{"compound": "Si2Cl6 adsorbate on NH2/NH-terminated β-Si3N4(0001) (6.0 NH2 nm⁻², 6.0 NH nm⁻²)", "system": "molecular adsorbate, areal density 0.67 nm⁻²", "method": "r2SCAN+rVV10", "remark": "not checked against measurements", "binding energy to the surface (negative if bound) [eV]": -0.78}
{"compound": "an adlayer of CN on Si-terminated NiSi2(111)", "system": "1.15 nm² cell", "method": "rev-vdW-DF2", "remark": "the surface itself rearranges; at best metastable in rev-vdW-DF2; lies above a mixture of thinner and denser layers in rev-vdW-DF2", "work function at a coverage of 9.5 per nm² [eV]": 8.56, "mean Bader charge per adsorbate at 9.5 per nm² [e]": -0.82}
{"compound": "PdBi", "space_group": "P6_3/mmc, #194", "method": "r2SCAN + Boltzmann transport", "remark": "this method missed its lab check", "a-axis phonon-limited resistivity at 295 K [μΩ-cm]": 10.4, "ρ_ph along the c axis at 295 K [μΩ-cm]": 13.3, "phonon-limited electrical resistivity at 295 K, averaged over directions [μΩ-cm]": 11.2}
{"compound": "hydrogen-free silicon oxycarbide glass with 9 atomic percent carbon (simulated as Si42C10O64)", "system": "reaction Si-C + NH3 → Si-NH2 + H-C of one molecule with one Si-C bond, at one 1.96 Å bond picked for a low product, with the attacked Si bonded to 3 O and 1 C, and the leaving C to 4 Si at angles of 105°, 106° and 127° to the bond", "method": "PBE0-D3(BJ) on r2SCAN+rVV10 geometries", "remark": "barely checked against measurements; the glass is a bond-switching model; other bonds change too; probably about 0.2 eV too low, to judge by coupled cluster on molecules; the highest of 3 saddles; includes the molecule's move from another atom, where it may react more easily; a higher saddle may lie on the way", "transition-state energy above the molecule's lowest state beside the bond [eV]": 2.10}
{"compound": "polar orthorhombic (Pca21) HfO2 with Zr on 50% of the cation sites, with the dopants filling adjacent cation planes in turn, normal to the polar phase's a axis", "system": "stress-free, Hf16Zr16O64 cell, uniform polarization reversal with oxygen crossing the cation planes, through Pbcm", "method": "r2SCAN+rVV10", "remark": "this method missed its lab check; real films switch at far lower fields", "forward intrinsic coercive field (maximum-slope estimate from the switching path) [MV/cm]": 15.5, "intrinsic E_c from the steepest slope of the path (backward) [MV/cm]": 15.5}
{"compound": "asymmetric 38.8° grain boundary (-8 -11 10)/(16 -5 -2) (Σ95) in fcc Cu", "method": "DFT (r2SCAN)", "interfacial excess volume per unit area [Å]": 0.25, "closest Cu-Cu approach [Å]": 2.27}
{"compound": "gas-phase reaction GaCl3(PMe3) → GaCl3 + PMe3", "method": "CCSD(T)//PBE0-D3(BJ)", "bond dissociation enthalpy at 298 K [kJ/mol]": 144.4}
{"compound": "substitutional H on an O site (H_O) in low-density amorphous InGaZnO4 (5.24 g/cm³)", "system": "E_F − E_CBM = 0, vs. ½O2 and ½H2", "method": "DD-PBE0", "remark": "a learned potential made the glass; not checked against measurements", "root-mean-square deviation of the formation energy from its site average, charge +1 [eV]": 0.32}
{"compound": "C2H2* + O* → CHC* + OH* on Mo(110)", "method": "rev-vdW-DF2", "remark": "this method missed its lab check", "activation energy E_a (reference: reactants adsorbed separately) [eV]": 1.74}
{"compound": "gaseous Rh(C2H4)", "system": "name: (ethylene)rhodium", "method": "binary-encounter-Bethe (BEB) theory on Hartree-Fock orbitals with an ωB97M-V threshold", "remark": "not checked against measurements; Hartree-Fock's electronic state may differ from DFT's", "⟨σ_ion v⟩ for Maxwellian electrons at kT_e = 2 eV [m³/s]": 8.2e-16, "⟨σ_ion v⟩ for Maxwellian electrons at kT_e = 3 eV [m³/s]": 4.8e-15, "⟨σ_ion v⟩ for Maxwellian electrons at kT_e = 5 eV [m³/s]": 2.4e-14, "⟨σ_ion v⟩ for Maxwellian electrons at kT_e = 10 eV [m³/s]": 1e-13}
{"compound": "AlCl adlayer on the W(110) surface", "system": "slab cell with a surface area of 1.14 nm²", "method": "rev-vdW-DF2", "remark": "not checked against measurements; a forced packing, past saturation", "average E_ads at 13.2 adsorbates/nm², negative for exothermic adsorption [eV]": -2.32}
{"compound": "reaction MoH2Cp2* → MoHCp2* + H* on Si-terminated tetragonal MoSi2(112) precovered with 15.7 Si per nm²", "system": "slab cell with a surface area of 1.65 nm²", "method": "harmonic transition-state theory on rev-vdW-DF2", "remark": "this method missed its lab check on clean surfaces' barriers; the surface itself rearranges; the layer rearranges into a lower form than its reference; an adsorbed state may be short-lived; the barrier may be far too high, as the path may not begin at the reactant's lowest pose; the search may have missed a lower arrangement of the layer; the layer is metastable; may be too fast, as any rise to the separated fragments isn't counted", "log10 k_fwd (s⁻¹) at 200 °C": -0.9, "log10 k_fwd (s⁻¹) at 300 °C": 1.5, "log10 k_fwd (s⁻¹) at 400 °C": 3.2}
{"compound": "amorphous InGaZnO_x (In/Ga/Zn molar ratio 5/1/6)", "system": "O atom (bonded to 1 In and 3 Zn at 1.92 to 2.12 Å), melt-quench model no. 3, without defects", "method": "HSE06 on r2SCAN geometries", "remark": "such values missed their lab check; a learned potential made the glass", "¹⁷O quadrupolar coupling constant C_Q [MHz]": -2.67}
{"compound": "non-crystalline SiCN hydrogenated to 39 at.% H (cell formula Si36N22C28H54)", "system": "reaction Si-N + HCl → Si-Cl + H-N of one molecule with one Si-N bond, one representative scissile bond of 1.77 Å making angles of 118° and 122° at N, first shells: 3 N and 1 C around the attacked Si, 3 Si around the leaving N", "method": "PBE0-D3(BJ) on r2SCAN+rVV10 geometries", "remark": "the glass is a bond-switching model", "theoretical gamma-point energy gap of the simulation cell before exposure to the molecule [eV]": 5.49, "theoretical E_g(Γ) of the product cell [eV]": 5.67}
{"compound": "gallium(III) nitride (GaN)", "system": "B replacing Ga, charge state 0, 1×10²⁰ defects per cm³", "method": "r2SCAN + T-matrix and Boltzmann transport", "remark": "this method missed its lab check", "average phonon-defect scattering rate at 1 THz [ns⁻¹]": 0.049, "average phonon-defect scattering rate at 1.5 THz [ns⁻¹]": 0.24, "average phonon-defect scattering rate at 2 THz [ns⁻¹]": 0.75, "average phonon-defect scattering rate at 3 THz [ns⁻¹]": 3.6, "average phonon-defect scattering rate at 4 THz [ns⁻¹]": 13, "average phonon-defect scattering rate at 6 THz [ns⁻¹]": 54}
{"compound": "amorphous SiO2 film surface with an areal OH density of 4.1/nm²", "system": "reaction O-[C3H9Si]* + MoO2Br2 → O-MoO2Br* + [C3H9Si]Br at a full inhibitor layer of (dimethylamino)trimethylsilane (bound by SiMe3(NMe2) + H* → SiC3H9* + C2H7N; 2.8 per nm²), less one molecule per cell,, in-plane cell area 1.45 nm²", "method": "r2SCAN+rVV10", "remark": "not checked against measurements; one patch of a glass that a learned potential made; the slab has a lower form", "transition-state energy relative to the separated reactants [eV]": 1.06, "reaction barrier from the adsorbed state [eV]": 1.61, "reaction energy before product desorption, relative to the separated reactants [eV]": -0.28, "reaction energy from the separated reactants to the separated products [eV]": 0.32}